Computed values

the gas-phase abstraction Si(CH3)3(N(CH3)2) + O → Si(CH3)3(N(CH2)(CH3)) + OH
functional: transition-state theory with Eckart tunneling on ωB97M-V//ωB97X-D3(BJ)
remark: overstated, as the saddle lies below the reactants
base-10 logarithm of the high-pressure-limit probability of reaction per collision at 100 °C: -2.0
base-10 logarithm of the high-pressure-limit probability of reaction per collision at 200 °C: -2.2
base-10 logarithm of the high-pressure-limit probability of reaction per collision at 300 °C: -2.3
base-10 logarithm of the high-pressure-limit probability of reaction per collision at 400 °C: -2.4

the reaction HI* → H* + I* on Mo(110) precovered with 2.9 (CH3)3CN per nm², 1.75 nm² cell
functional: RPBE//rev-vdW-DF2
remark: the clean surface was searched harder than the layer; the saddle is mainly another motion than the bond's breaking; the clean surface's cell may differ in width; the clean surface's value is doubtful
ETS(covered) − ETS(clean), both relative to the gas phase: 0.79 eV

Si2CN4 [Aea2], Ti_C
functional: r2SCAN with HSE06 band edges
remark: less sure for a partly filled d or f shell; a charge may not be stable; an unsure finite-size correction; the carriers may be the host's own; the host's gap may be too narrow; this method missed its lab check
(4-/3-) charge transition level above the VBM: 5.51 eV
(4-/3-) charge transition level below the CBM: 0.26 eV

the reaction CHCHCC(O)CH2CH2CC* + O* → CCHCC(O)CH2CH2CC* + OH* on Ir(100)
functional: r2SCAN+rVV10//rev-vdW-DF2
remark: not checked against measurements
ΔEr (each adsorbed species calculated separately): 0.42 eV

indium substituting for hafnium near the interface of amorphous HfO2 on amorphous In3GaZn2O8, 2.1 Å into the amorphous HfO2 from interface 1, at a site bonded to 8 O
functional: r²SCAN
remark: one site in one model; involves a charge at which the stack's own anions bond to each other; the same calculation in HSE06 missed its lab check
thermodynamic transition level ε(+1/-1) relative to the valence band maximum of amorphous In3GaZn2O8: 0.04 eV

wurtzite GaN [P63mc], Tc on Ga's site, charge +1, spin 1/2, about Cs symmetry, nucleus: Tc with 4 N at 1.92 to 2.01 Å, part of the defect and with the most spin
functional: PBEsol on HSE06 geometries
remark: transition-metal guests' couplings missed their lab check; the orbital term is left out, and may be large
A_iso(⁹⁹Tc): -174 MHz
⁹⁹Tc dipolar hyperfine constant b (A∥ = a + 2b): 117 MHz

heterostructure of monolayer ZrS2 on polar monolayer CuGaP2Se6, √3×√3 on 1×1 cells, rotated by 30°, the polar layer strained to fit, the polar layer's dipole towards ZrS2, which lies on its side with the Cu
functional: rev-vdW-DF2
remark: not checked against measurements; sensitive to the choice of valence shells
layer-layer binding energy: 19.87 meV/Å²
interlayer distance between facing atomic planes: 3.070 angstrom

lone H adatom on bare wurtzite ZnO(10-10)
functional: r2SCAN+rVV10
remark: this method missed its lab check on barriers; may depend on the cell and k-mesh
adatom migration barrier for hopping in the most favorable direction: 1.060 eV
adatom migration barrier for hopping in the second most favorable direction: 1.746 eV

a-In–Ga–Zn–O with cation ratio In:Ga:Zn = 3:2:1, O atom (bonded to 3 In and 1 Ga; to 3 In without the defect; 2.24 Å from the defect) at an O vacancy holding two H (charge +2; as one H on metal and a hydroxyl; the missing O was bonded to 1 In, 1 Ga and 1 Zn; nearest metals Zn at 1.9 Å, Ga at 1.9 Å, In at 2.3 Å, Ga at 3.3 Å and In at 3.7 Å)
functional: LAK on r2SCAN geometries
remark: such values missed their lab check; a learned potential made the glass
¹⁷O quadrupolar coupling constant C_Q: -1.68 MHz

SiI2OCH(CH2N(CH3)2)(CH3) adsorbed on Ni/Si-terminated NiSi(111) precovered with 10.4 O per nm², 1.54 nm² cell
functional: rev-vdW-DF2
remark: the surface itself rearranges; the layer rearranges into a lower form than its reference; an adsorbed state may be short-lived; may include a further rebuilding of the surface
minimum bond length from adsorbed-species nitrogen to surface silicon: 2.10 angstrom
minimum Si-Si bond length between adsorbate and surface: 2.39 angstrom
maximum C-C bond length within the adsorbate: 1.54 angstrom
maximum C-N bond length within the adsorbate: 1.53 angstrom
d(C–O) in the adsorbate: 1.44 angstrom
d(O–Si) in the adsorbate: 1.65 angstrom

the reaction Ru(Me-amd)2(CO)2* → Ru(Me-amd)2(CO)* + CO* on Al-terminated RuAl(100) precovered with 4.3 C2H5 per nm², 1.61 nm² cell, Me-amd: N,N'-dimethylacetamidinate
functional: harmonic transition-state theory on rev-vdW-DF2
remark: this method missed its lab check on clean surfaces' barriers; may be too fast, as any rise to the separated fragments isn't counted
log10 of the rate constant of the forward reaction in s⁻¹ at 200 °C: -11.6
log10 of the rate constant of the forward reaction in s⁻¹ at 300 °C: -8.2
log10 of the rate constant of the forward reaction in s⁻¹ at 400 °C: -5.8
log10(reaction probability per collision from the gas) at 300 °C, site blocking by the layer ignored: -20.7

polar orthorhombic (Pca21) Hf0.5Zr0.5O2, (101) film at +3% biaxial strain, one quasi-random Hf16Zr16O64 cell, uniform polarization reversal with oxygen crossing the cation planes, through Pbcm
functional: r2SCAN+rVV10
remark: this method missed its lab check; real films switch at far lower fields
Ec,int from the path's maximum slope, forward direction: 18.1 MV/cm
intrinsic coercive field from the maximum slope of the switching path, backward: 18.0 MV/cm

hydroxylated monoclinic HfO2(-111) with terminal and bridging OH densities of 2.3 and 2.3 nm⁻² respectively, band of the O-H stretch of hydrogen-bonded OH bonded to two Hf (2 modes per cell) at the reacting site before the step O-H* + MoOCl4 → O-MoOCl3* + HCl, 1.3 nm² cell
functional: r2SCAN+rVV10
remark: such values missed their lab check in r2SCAN+rVV10; other bonds also changed, which the equation doesn't show; rough for a hydrogen-bonded group
ν_anh (Morse estimate): 2811 1/cm

amorphous In-Ga-O with In:Ga = 3:1, O atom (bonded to 3 In and 1 Ga; 2.39 Å from the defect) at an O vacancy (charge +2; the missing O was bonded to 2 In and 2 Ga; nearest metals Ga at 2.2 Å, Ga at 2.3 Å, In at 2.3 Å, In at 2.4 Å and Ga at 3.6 Å)
functional: LAK on r2SCAN geometries
remark: such values missed their lab check; a learned potential made the glass
¹⁷O quadrupolar coupling constant C_Q: 3.98 MHz

CrF3(01-12) slab at its fivefold-coordinated site, reaction Cr* + 3 F* + 3 Al(CH3)3(g) → Cr vacancy + Cr(CH3)3(g) + 3 AlF(CH3)2(g) at a top Cr atom (originally bonded to 5 F), 1.27 nm² cell
functional: rev-vdW-DF2//r2SCAN+rVV10
remark: r2SCAN+rVV10 missed its lab check on which materials etch; includes a rearrangement of the surface; its electronic state is in doubt
overall ΔE per removed atom: 3.43 eV

TiC [Fm-3m], iridium diffusion by exchange with a vacancy, on C's site, paired with a vacancy of C, rich limits set by the pure elements or spontaneous vacancies, ignoring other compounds
functional: RPBE on r2SCAN geometries
remark: the same calculation in r2SCAN missed its lab check; diffusion in real samples may be far faster
diffusion activation energy at the equilibrium vacancy concentration under Ti-rich conditions: 1.77 eV
diffusion activation energy at the equilibrium vacancy concentration under C-rich conditions: 2.27 eV

cubic GaAs, O_As–H_i center, charge +1, spin 1/2, about Cs symmetry, nucleus: As with 4 Ga at 2.43 to 2.45 Å, 2.43 Å from the atom with the most spin, mean of 2 alike
functional: PBEsol on HSE06 geometries
remark: this charge is never the stable one
quadrupole coupling constant e²qQ/h of ⁷⁵As: 15.0 MHz
spin density integrated over the atom's Voronoi cell: 0.049 electrons

clean (0001) surface of ruthenium, band of the rock of CH3 bonded to C (the 3rd highest in wavenumber of 4 such; 2 modes per cell) at the reacting site after the step ZnEt2 → ZnEt* + Et*, 1.0 nm² cell
functional: rev-vdW-DF2
remark: such values missed their lab check in r2SCAN+rVV10; the product may have lower forms
intensity-weighted band center in the harmonic approximation: 971 1/cm

SiH2Cl2 on β-Si3N4(0001) (6.0 Cl/nm², 6.0 NH/nm²), coverage 0.67 per nm², intact
functional: ωB97M-V//r2SCAN+rVV10
remark: not checked against measurements
ΔE_ads (negative means binding): -0.27 eV

amorphous In-Ga-Zn oxide (In:Ga:Zn = 2:1:3), In atom (bonded to 5 O; 3.67 Å from the defect) at interstitial H (charge -1; as H on metal; nearest metals In at 1.8 Å, Ga at 1.9 Å, Zn at 2.5 Å, Zn at 3.2 Å and In at 3.3 Å)
functional: r²SCAN
remark: such values missed their lab check, which had only other elements; a learned potential made the glass; usually not the lowest form at this charge; includes a lasting rearrangement of the glass
C_Q(¹¹⁵In): -117 MHz
electric-field-gradient (EFG) asymmetry η: 0.10

gaseous AlCl2(iPr-amd)⁻, doublet, anion of: dichloro(N,N'-diisopropylacetamidinato)aluminium
functional: ωB97X-D3(BJ)
remark: the ion is at best metastable
Hirshfeld spin population on the N,N'-diisopropylacetamidinato ligand: 0.94

Zn–Se bond cleavage in Zn(OH)(H2O)2-SeH (a cluster model of ZnSe) by HBr in aqueous solution, 3 further explicit waters, etchant at 1 mol/L, its parts already together, an alternative to the lowest path found, direct path with no adduct
functional: ωB97M-V/SMD//B3LYP-D4
remark: this method missed its lab check; the metal has fewer neighbors than in many solids, so may react far more easily than its film; the metal may hold too few waters; ωB97M-V's barriers on metals are below measured ones
free energy of activation ΔG_act (25 °C, max. rise from reactants or any prior minimum): 51.0 kJ/mol

amorphous InGaZnO4 surface with 6.9 OH groups per nm², band of the W-F stretch of F bonded to W (the lower in wavenumber of 2 such; one mode per cell) at the reacting site after the step O-H* + O-WF5* → (O)2WF4* + HF (earlier: WF6 binds at O-H and loses F as HF), 1.2 nm² cell
functional: rev-vdW-DF2
remark: one small patch, and a learned potential made the glass; the product may have lower forms
average length of the stretching bonds: 1.920 angstrom

alpha-Al2O3 [R-3c], Mn_Al, charge -1, spin 5/2, about C3 symmetry, nucleus: O with 3 Al at 1.80 to 1.92 Å and 1 Mn at 1.99 Å, 1.99 Å from the atom with the most spin, mean of 3 alike
functional: DD-PBE0 on HSE06 geometries
isotropic hyperfine parameter a for ¹⁷O: -6.59 MHz
A_dip(¹⁷O) (A∥ = A_iso + 2A_dip): -1.20 MHz
¹⁷O quadrupole coupling constant: 2.14 MHz
spin density integrated over the atom's Voronoi cell: 0.069 electrons